Simulation summary

At the DFT-r2SCAN level, an O atom (bonded to 2 In and 1 Ga; to 2 In, 1 Ga and 1 Zn without the defect; 3.00 Å from the defect) at interstitial H (charge -1; as a hydroxyl; nearest metals Ga at 2.6 Å, Ga at 2.6 Å, Zn at 3.1 Å, Zn at 3.1 Å and Zn at 3.2 Å) in amorphous InGaZnO4 (cooled at 3 K/ps) (remark: not checked against measurements; a learned potential made the glass; metals trap two of the electrons, and in HSE06 such forms are almost never as stable as charge +1; includes a lasting rearrangement of the glass; without the cell's charged background, about 0.2 eV higher per unit of positive charge; with the core hole its sign may differ) shows an initial-state O 1s binding-energy shift (relative to its element's mean in the defect-free film) of -0.27 eV and an initial-state O 1s binding-energy shift (relative to the same atom without the defect) of -0.15 eV. At the DFT-r2SCAN level, an O atom (neighbours Ga at 1.86 Å (which has 5 O), Zn at 1.88 Å (4 O), In at 2.20 Å (5 O); 3.08 Å from the defect) at an O vacancy (charge 0; the missing O was bonded to 3 In; nearest metals In at 1.8 Å, In at 2.0 Å, In at 2.6 Å, Ga at 3.4 Å and Ga at 4.0 Å) in amorphous In-Ga-Zn-O (In:Ga:Zn = 1:2:1) (remark: not checked against measurements; a learned potential made the glass; includes a lasting rearrangement of the glass; with the core hole its sign may differ) shows an initial-state O 1s binding-energy shift (relative to its element's mean in the defect-free film) of -0.92 eV and an initial-state O 1s binding-energy shift (relative to the same atom without the defect) of -0.63 eV. At the DFT-r2SCAN level, an O atom (bonded to 2 In and 2 Zn; 2.93 Å from the defect) at an O vacancy (charge 0; the missing O was bonded to 3 In and 1 Zn; nearest metals Zn at 1.8 Å, In at 2.1 Å, In at 2.6 Å, In at 2.7 Å and Ga at 3.1 Å) in amorphous In-Ga-Zn-O (In:Ga:Zn = 4:2:3) (remark: not checked against measurements; a learned potential made the glass; with the core hole its sign may differ) shows an initial-state O 1s binding-energy shift (relative to its element's mean in the defect-free film) of -0.29 eV and an initial-state O 1s binding-energy shift (relative to the same atom without the defect) of 0.14 eV. According to DFT-r2SCAN, an O atom (bonded to 2 In and 1 Ga; 3.49 Å from the defect) at interstitial H (charge -1; as H on metal; nearest metals Ga at 1.7 Å, Ga at 2.2 Å, In at 2.3 Å, In at 2.9 Å and Ga at 3.1 Å) in amorphous In-Ga oxide (In:Ga = 1:1) (remark: not checked against measurements; a learned potential made the glass; usually not the lowest form at this charge; includes a lasting rearrangement of the glass; without the cell's charged background, about 0.2 eV higher per unit of positive charge; with the core hole its sign may differ) has an initial-state O 1s binding-energy shift (relative to its element's mean in the defect-free film) of -0.21 eV and an initial-state O 1s binding-energy shift (relative to the same atom without the defect) of 0.20 eV. According to DFT-r2SCAN, an O atom (bonded to 3 In and 1 Ga; to 2 In and 1 Ga without the defect; 3.61 Å from the defect) at interstitial H (charge +1; as a hydroxyl; nearest metals In at 2.7 Å, In at 2.8 Å, In at 2.8 Å, In at 3.0 Å and In at 3.0 Å) in amorphous InGaO_x (In/Ga = 3/1) (remark: not checked against measurements; a learned potential made the glass; includes a lasting rearrangement of the glass; without the cell's charged background, about 0.2 eV higher per unit of positive charge; with the core hole its sign may differ) has an initial-state O 1s binding-energy shift (relative to its element's mean in the defect-free film) of 0.31 eV and an initial-state O 1s binding-energy shift (relative to the same atom without the defect) of 0.09 eV. At the DFT-r2SCAN level, an O atom (bonded to 1 In, 1 Ga and 2 Zn; to 1 In, 1 Ga and 1 Zn without the defect; 3.55 Å from the defect) at an O vacancy holding one H (charge -1; as H on metal; the missing O was bonded to 2 In and 1 Ga; nearest metals In at 1.7 Å, In at 1.8 Å, In at 2.1 Å, In at 3.0 Å and In at 3.6 Å) in amorphous In-Ga-Zn-O (In:Ga:Zn = 4:1:1) (remark: not checked against measurements; a learned potential made the glass; it may ionize in a larger cell; metals trap two of the electrons, and in HSE06 such forms are almost never as stable as charge +1; without the cell's charged background, about 0.2 eV higher per unit of positive charge; with the core hole its sign may differ) shows an initial-state O 1s binding-energy shift (relative to its element's mean in the defect-free film) of 0.19 eV and an initial-state O 1s binding-energy shift (relative to the same atom without the defect) of -0.10 eV. According to DFT-r2SCAN, an O atom (bonded to 2 In and 1 Ga; 2.65 Å from the defect) at interstitial H (charge -1; as a hydroxyl; nearest metals Ga at 2.4 Å, In at 2.7 Å, In at 2.7 Å, In at 2.8 Å and In at 2.8 Å) in amorphous In-Ga-Zn-O (In:Ga:Zn = 2:1:1) (remark: not checked against measurements; a learned potential made the glass; metals trap two of the electrons, and in HSE06 such forms are almost never as stable as charge +1; without the cell's charged background, about 0.2 eV higher per unit of positive charge; with the core hole its sign may differ) has an initial-state O 1s binding-energy shift (relative to its element's mean in the defect-free film) of -0.29 eV and an initial-state O 1s binding-energy shift (relative to the same atom without the defect) of -0.30 eV. At the DFT-r2SCAN level, an O atom (bonded to 2 In and 1 Zn; 3.36 Å from the defect) at interstitial H (charge -1; as a hydroxyl; nearest metals Zn at 2.3 Å, Zn at 2.4 Å, Zn at 2.8 Å, Zn at 2.8 Å and In at 2.8 Å) in amorphous In-Ga-Zn oxide (In:Ga:Zn = 5:1:6) (remark: not checked against measurements; a learned potential made the glass; it may ionize in a larger cell; metals trap two of the electrons, and in HSE06 such forms are almost never as stable as charge +1; includes a lasting rearrangement of the glass; without the cell's charged background, about 0.2 eV higher per unit of positive charge; with the core hole its sign may differ) shows an initial-state O 1s binding-energy shift (relative to its element's mean in the defect-free film) of -0.79 eV and an initial-state O 1s binding-energy shift (relative to the same atom without the defect) of 0.03 eV. At the DFT-r2SCAN level, an O atom (bonded to 1 In and 2 Zn; 1.58 Å from the defect) at interstitial H (charge +1; as a hydroxyl; nearest metals Zn at 2.4 Å, Zn at 2.6 Å, Zn at 2.6 Å, In at 2.7 Å and In at 2.8 Å) in amorphous InZnO_x (In/Zn = 1/2) (remark: not checked against measurements; a learned potential made the glass; without the cell's charged background, about 0.2 eV higher per unit of positive charge; with the core hole its sign may differ) shows an initial-state O 1s binding-energy shift (relative to its element's mean in the defect-free film) of 0.61 eV and an initial-state O 1s binding-energy shift (relative to the same atom without the defect) of 0.41 eV. At the DFT-r2SCAN level, an O atom (bonded to 2 In and 2 Zn; 3.30 Å from the defect) (the higher in shift of 2 such) at interstitial H (charge -1; as a hydroxyl; nearest metals In at 2.3 Å, In at 2.7 Å, Zn at 2.8 Å, In at 2.8 Å and Zn at 3.0 Å) in amorphous In-Zn oxide (In:Zn = 1:1) (remark: not checked against measurements; a learned potential made the glass; it may ionize in a larger cell; metals trap two of the electrons, and in HSE06 such forms are almost never as stable as charge +1; includes a lasting rearrangement of the glass; without the cell's charged background, about 0.2 eV higher per unit of positive charge; with the core hole its sign may differ) shows an initial-state O 1s binding-energy shift (relative to its element's mean in the defect-free film) of 0.17 eV and an initial-state O 1s binding-energy shift (relative to the same atom without the defect) of 0.02 eV.